Computed values

1. zinc-blende InP in F-43m, Si on In's site next to a vacancy of In, charge -2, atom: P with 1 Si at 2.23 Å and 2 In at 2.58 Å, 2.2 Å from the defect: r2SCAN ΔSCF (remark: such values missed their lab check, which had only other elements; one k-point can split like atoms by about 0.3 eV) P 2p binding energy shift with respect to the pristine bulk -0.58 eV, initial-state component of the phosphorus 2p XPS chemical shift, referenced to the defect-free host -0.66 eV, final-state contribution to the P 2p core-level shift relative to the perfect crystal 0.08 eV